DFT results

Q: What does r²SCAN give for Hg2Sc6N3S2 (P-3m1)?
A: The bulk modulus B_0 is 122 GPa.

Q: What does HSE06 give for Sr5Bi2O2 (Ima2)?
A: The calculated band gap E_g is 1.55 eV.

Q: What does r²SCAN give for CaCe3Co4Si4 (P4mm)?
A: The theoretical density is 6.05 g/cc, the formation energy with respect to competing phases is 34 meV/atom, the cohesive energy is 4.88 eV atom⁻¹ and the N(E_F) is 1.00 per eV per atom.

Q: What does band alignment (HSE06, as a correction to r2SCAN) give for the CdGa3As3Te(10-10) surface (P63mc, #186) (against: TiO2)?
A: The E_CBM − E_CBM(rutile TiO2) at the HSE06 level is 0.77 eV, the hole barrier height from rutile TiO2 (HSE06) is -3.17 eV and the limiting carrier injection barrier from rutile TiO2 (HSE06) is -3.17 eV.

Task: estimate the r²SCAN result for B2 TiOs (Pm-3m).
Answer: calculated band gap E_g 0.00 eV
In experiments on it, the band gap is 0 eV (B2, a metal, no gap).

Q: What does r²SCAN give for ThZr2O6 (C2/m, #12)?
A: The net spin moment is 0.00 μB/atom.

Q: What does r²SCAN give for the BaSr2GeO5(101) surface (I4/mcm, #140)?
A: The ionization energy is 4.57 eV.

Task: estimate the r2SCAN+rVV10 result for the ordered Hg0.75Cd0.25Se(110) surface (Pmn21, #31).
Answer: ionization energy 5.65 eV